Calculated properties

According to vdW-DF-cx, zinc germanium arsenide (C2) has a density of states N(E) averaged over approximately EF ± 0.4 eV of 0.098 states/eV per atom. According to r2SCAN meta-GGA, Hf₅Zn (P4/mmm) has a density of states N(E) averaged over approximately EF ± 0.4 eV of 1.000 states/eV per atom. According to rVV10, Co4In3Ge (Pmmm) has a density of states N(E) averaged over approximately EF ± 0.4 eV of 0.654 states/eV per atom, a spin polarisation of the electronic states near the Fermi level of -7.27 % and a highest spin moment of any atom of 0.758 Bohr magnetons. According to DFT-LDA, Nb₆SnIr (Pm3̄) has a density of states N(E) averaged over approximately EF ± 0.4 eV of 1.017 states/eV per atom, a Voigt–Reuss–Hill shear modulus of 86.03 GPa, a Young's modulus (Voigt–Reuss–Hill average) of 227.6 GPa, a Γ-point frequency of the computational cell's topmost phonon branch of 257.8 cm^-1, a Poisson's ratio from the Hill-averaged bulk and shear moduli of 0.323 and a longitudinal acoustic velocity (polycrystalline average) of 5.574 km s⁻¹.